Compound	System	Functional	C-C distance in the transition state (breaking bond) [Å]	Magnitude of the transition state's imaginary frequency (rigid slab) [cm-1]	Net Bader charge on the adsorbate in the transition state [e]	Zero-point correction to the forward barrier [eV]
elementary step CH2C(O)CC(CH)O* → CH2C(O)CCO* + CH* on Ir(211) at an O precoverage of 3.7 nm⁻²	supercell area of 1.09 nm²	rev-vdW-DF2	2.31	351	-0.66	-0.09